CaIn5 in Cmmm by r2SCAN → unscreened plasma energy of free electrons 6.28 eV, least unscreened plasma energy over polarisations 5.18 eV, lowest plasmon 11.19 eV, plasmonic quality −ε1/ε2 at 633 nm 1.3, sunlight absorbed by an opaque piece 18 %, daylight through a 10 nm film 15 %
YMo2Fe2 in I4/mmm by r2SCAN → unscreened plasma energy of free electrons 3.67 eV, least unscreened plasma energy over polarisations 3.24 eV, lowest plasmon 15.93 eV, sunlight absorbed by an opaque piece 42 %, daylight through a 10 nm film 13 %, width of hyperbolic range 0.00 eV
Y6RuAg5 in Cmmm by r2SCAN → unscreened plasma energy of free electrons 4.21 eV, least unscreened plasma energy over polarisations 3.78 eV, lowest plasmon 11.54 eV, plasmonic quality −ε1/ε2 at 633 nm 0.27, sunlight absorbed by an opaque piece 40 %, daylight through a 10 nm film 42 %
MgPd2Pt5 in I4/mmm by r2SCAN → unscreened plasma energy of free electrons 4.90 eV, least unscreened plasma energy over polarisations 3.71 eV, lowest plasmon 22.29 eV, plasmonic quality −ε1/ε2 at 633 nm 0.66, sunlight absorbed by an opaque piece 26 %, daylight through a 10 nm film 17 %
Ru3RhAl4 in P4/mmm by r2SCAN → unscreened plasma energy of free electrons 6.30 eV, least unscreened plasma energy over polarisations 4.89 eV, lowest plasmon 23.20 eV, plasmonic quality −ε1/ε2 at 633 nm 0.35, sunlight absorbed by an opaque piece 37 %, daylight through a 10 nm film 49 %
VMn2As in Fm-3m by r2SCAN → unscreened plasma energy of free electrons 3.70 eV, lowest plasmon 19.12 eV, sunlight absorbed by an opaque piece 41 %, daylight through a 10 nm film 19 %, mean interband ε2 from 800 to 2500 nm 34
Au3AlSn2 in Pm by r2SCAN → unscreened plasma energy of free electrons 7.11 eV, least unscreened plasma energy over polarisations 5.99 eV, lowest plasmon 12.20 eV, plasmonic quality −ε1/ε2 at 633 nm 1.0, sunlight absorbed by an opaque piece 20 %, daylight through a 10 nm film 17 %
HfNb2Si2 in P4/mbm by r2SCAN → unscreened plasma energy of free electrons 2.67 eV, least unscreened plasma energy over polarisations 2.39 eV, lowest plasmon 19.62 eV, sunlight absorbed by an opaque piece 45 %, daylight through a 10 nm film 21 %, width of hyperbolic range 0.00 eV
Hf2Rh3Ga in P-3m1 by r2SCAN → unscreened plasma energy of free electrons 3.36 eV, lowest plasmon 14.97 eV, sunlight absorbed by an opaque piece 51 %, daylight through a 10 nm film 39 %, width of hyperbolic range 0.00 eV, mean interband ε2 from 800 to 2500 nm 24
PdPtIn2 in P4/mmm by r2SCAN → unscreened plasma energy of free electrons 7.59 eV, least unscreened plasma energy over polarisations 7.45 eV, lowest plasmon 11.52 eV, plasmonic quality −ε1/ε2 at 633 nm 0.38, sunlight absorbed by an opaque piece 31 %, daylight through a 10 nm film 37 %
Y2Pt6ZnB in R-3m by r2SCAN → unscreened plasma energy of free electrons 3.50 eV, least unscreened plasma energy over polarisations 3.34 eV, sunlight absorbed by an opaque piece 45 %, daylight through a 10 nm film 20 %, width of hyperbolic range 0.00 eV, mean interband ε2 from 800 to 2500 nm 27
MoFe3 in Fm-3m by r2SCAN → unscreened plasma energy of free electrons 4.50 eV, lowest plasmon 16.12 eV, sunlight absorbed by an opaque piece 39 %, daylight through a 10 nm film 15 %, mean interband ε2 from 800 to 2500 nm 45
Mo3RuBe8 in P3m1 by r2SCAN → unscreened plasma energy of free electrons 3.76 eV, least unscreened plasma energy over polarisations 3.68 eV, lowest plasmon 21.30 eV, sunlight absorbed by an opaque piece 39 %, daylight through a 10 nm film 16 %, width of hyperbolic range 0.00 eV
MgZrPd in P-62m by r2SCAN → unscreened plasma energy of free electrons 3.12 eV, least unscreened plasma energy over polarisations 2.57 eV, lowest plasmon 12.31 eV, plasmonic quality −ε1/ε2 at 633 nm 0.60, sunlight absorbed by an opaque piece 38 %, daylight through a 10 nm film 29 %
Ba3Mg2Zn4 in C2/m by r2SCAN → unscreened plasma energy of free electrons 3.03 eV, least unscreened plasma energy over polarisations 1.72 eV, lowest plasmon 9.11 eV, plasmonic quality −ε1/ε2 at 633 nm 0.78, sunlight absorbed by an opaque piece 37 %, daylight through a 10 nm film 45 %
La3GaSn6 in Cmmm by r2SCAN → unscreened plasma energy of free electrons 3.83 eV, least unscreened plasma energy over polarisations 2.73 eV, lowest plasmon 13.21 eV, plasmonic quality −ε1/ε2 at 633 nm 0.24, sunlight absorbed by an opaque piece 36 %, daylight through a 10 nm film 24 %
Y2Pd5Au in I4/mmm by r2SCAN → unscreened plasma energy of free electrons 4.18 eV, lowest plasmon 8.96 eV, sunlight absorbed by an opaque piece 48 %, daylight through a 10 nm film 16 %, width of hyperbolic range 0.00 eV, mean interband ε2 from 800 to 2500 nm 6.4
CaLaIrGe2 in C2/m by r2SCAN → unscreened plasma energy of free electrons 3.07 eV, least unscreened plasma energy over polarisations 1.65 eV, lowest plasmon 14.34 eV, sunlight absorbed by an opaque piece 51 %, daylight through a 10 nm film 30 %, width of hyperbolic range 0.00 eV
Hf5NbIn2 in I4/mmm by r2SCAN → unscreened plasma energy of free electrons 3.76 eV, least unscreened plasma energy over polarisations 3.44 eV, lowest plasmon 14.59 eV, plasmonic quality −ε1/ε2 at 633 nm 0.00, sunlight absorbed by an opaque piece 43 %, daylight through a 10 nm film 23 %
V4CrRu3 in Pmmm by r2SCAN → unscreened plasma energy of free electrons 4.95 eV, least unscreened plasma energy over polarisations 4.38 eV, lowest plasmon 10.72 eV, sunlight absorbed by an opaque piece 38 %, daylight through a 10 nm film 9 %, width of hyperbolic range 0.00 eV
Mg3PdIn3Ge2 in P-62m by r2SCAN → unscreened plasma energy of free electrons 4.17 eV, least unscreened plasma energy over polarisations 3.47 eV, lowest plasmon 13.36 eV, plasmonic quality −ε1/ε2 at 633 nm 0.17, sunlight absorbed by an opaque piece 36 %, daylight through a 10 nm film 13 %
Ba3Pd3Au2 in Cmcm by r2SCAN → unscreened plasma energy of free electrons 2.28 eV, least unscreened plasma energy over polarisations 1.75 eV, lowest plasmon 20.70 eV, sunlight absorbed by an opaque piece 54 %, daylight through a 10 nm film 37 %, width of hyperbolic range 0.00 eV
Y5Pt2Bi in I4/mcm by r2SCAN → unscreened plasma energy of free electrons 1.94 eV, least unscreened plasma energy over polarisations 1.89 eV, lowest plasmon 12.77 eV, plasmonic quality −ε1/ε2 at 633 nm 0.14, sunlight absorbed by an opaque piece 48 %, daylight through a 10 nm film 41 %
AgIn5Ga4 in P4/mmm by r2SCAN → unscreened plasma energy of free electrons 8.83 eV, least unscreened plasma energy over polarisations 7.48 eV, lowest plasmon 11.98 eV, plasmonic quality −ε1/ε2 at 633 nm 2.4, sunlight absorbed by an opaque piece 10 %, daylight through a 10 nm film 12 %
Y2Ir5P2 in P4/mmm by r2SCAN → unscreened plasma energy of free electrons 3.42 eV, least unscreened plasma energy over polarisations 2.83 eV, lowest plasmon 21.65 eV, sunlight absorbed by an opaque piece 44 %, daylight through a 10 nm film 17 %, width of hyperbolic range 0.00 eV
La8PtAg2 in C2/m by r2SCAN → unscreened plasma energy of free electrons 2.24 eV, least unscreened plasma energy over polarisations 2.01 eV, lowest plasmon 11.12 eV, plasmonic quality −ε1/ε2 at 633 nm 0.58, sunlight absorbed by an opaque piece 33 %, daylight through a 10 nm film 24 %
lacunar spinel GaTa4Se8 by r2SCAN → unscreened plasma energy of free electrons 1.29 eV, lowest plasmon 20.64 eV, sunlight absorbed by an opaque piece 67 %, daylight through a 10 nm film 44 %, mean interband ε2 from 800 to 2500 nm 3.8
SrAu5Ge2 in Immm by r2SCAN → unscreened plasma energy of free electrons 4.69 eV, least unscreened plasma energy over polarisations 4.52 eV, lowest plasmon 11.78 eV, plasmonic quality −ε1/ε2 at 633 nm 0.16, sunlight absorbed by an opaque piece 40 %, daylight through a 10 nm film 27 %
Pd8ZnIn2 in C2/m by r2SCAN → unscreened plasma energy of free electrons 4.81 eV, least unscreened plasma energy over polarisations 4.25 eV, plasmonic quality −ε1/ε2 at 633 nm 0.41, sunlight absorbed by an opaque piece 35 %, daylight through a 10 nm film 27 %, width of hyperbolic range 0.00 eV
Ta5AlGe2 in I4/mcm by r2SCAN → unscreened plasma energy of free electrons 2.47 eV, least unscreened plasma energy over polarisations 2.40 eV, lowest plasmon 20.38 eV, sunlight absorbed by an opaque piece 45 %, daylight through a 10 nm film 23 %, width of hyperbolic range 0.00 eV
Nb4GaC2As in P-6m2 by r2SCAN → unscreened plasma energy of free electrons 4.23 eV, least unscreened plasma energy over polarisations 2.34 eV, lowest plasmon 21.24 eV, sunlight absorbed by an opaque piece 44 %, daylight through a 10 nm film 21 %, width of hyperbolic range 0.06 eV
Nb2AuGa in P4/mmm by r2SCAN → unscreened plasma energy of free electrons 5.26 eV, least unscreened plasma energy over polarisations 4.25 eV, lowest plasmon 14.60 eV, plasmonic quality −ε1/ε2 at 633 nm 0.10, sunlight absorbed by an opaque piece 39 %, daylight through a 10 nm film 24 %